Calculated properties

Bi substituting for V in Hf2TiV2S10 in P-3m1 (1 in 6) was studied in SevenNet-l3i5 (machine-learned potential) (remark: doubtful: it includes the strain energy of another functional's geometry), where its substitutional energy equals 1.9 eV.
Phosphorus-site germanium (GeP) (site 1 of 2) in rhombohedral B₇P₂As₃Sb₂ in R3m (sublattice concentration 1/6) was studied in rSCAN (remark: doubtful: it includes the strain energy of another functional's geometry), where its substitutional energy equals 1.4 eV.
Cl substituting for O (next to 3 Ir) in TiIr3O8 in R-3 (1 in 16) was studied in DFT-PBEsol, where its substitutional energy equals 2.8 eV.
Within DFT (LDA), tin-site gallium (GaSn) in Mo₆SnSe₈ Chevrel phase (sublattice concentration 1/4) (remark: doubtful: it includes the strain energy of another functional's geometry) is found to have a substitutional energy of 0.1 eV.
Silicon-site niobium (NbSi) in hexagonal MoSi₂ (sublattice concentration 1/18) was studied in PET-OMAD-S (machine-learned potential), where its substitutional energy equals 1.8 eV.
Within MS-PBEl, aluminum-site beryllium (BeAl) (site 3 of 3) in tetragonal Al₆As₅Sb in P4̄m2 (sublattice concentration 1/12) (remark: doubtful: it includes the strain energy of another functional's geometry) is found to have a substitutional energy of 0.9 eV.
Within DFT (r2SCAN), copper-site rhodium (RhCu) (site 1 of 2) in famatinite-type Cu₃AsSe₄ (sublattice concentration 1/12) is found to have a substitutional energy of 0.6 eV.
Within DFT-PBEsol, Ni substituting for Si (next to 3 Fe) in Zr3FeSi3 in C2/m (1 in 18) is found to have a substitutional energy of 2.1 eV.